Calculated properties

Crystal & Space group & Case & Functional & Remark & log₁₀ cv for 50% N trapping at 100 °C (cv in vacancies per host atom) & log₁₀ cv for 50% N trapping at 400 °C (cv in vacancies per host atom) & log₁₀ cv for 50% N trapping at 800 °C (cv in vacancies per host atom) \\
\hline
Ni3Si & Pm-3m & one N atom captured by the Si monovacancy & PBEsol on rescaled r2SCAN geometries & not checked against measurements & -15.6 & -9.4 & -6.5 \\
Co & P6_3/mmc & bound vacancy–nitrogen pair, FM spin configuration & RPBE & not checked against measurements & -7.3 & -4.4 & -3.1 \\
AlTi & P4/mmm & one N atom captured by the Al monovacancy & r2SCAN+rVV10 on rescaled r2SCAN geometries & not checked against measurements; run without spin, though r2SCAN would give the crystal moments & -11.2 & -6.5 & -4.3 \\
Ru & P6_3/mmc & bound vacancy–nitrogen pair & r2SCAN & not checked against measurements & -17.1 & -9.6 & -6.2 \\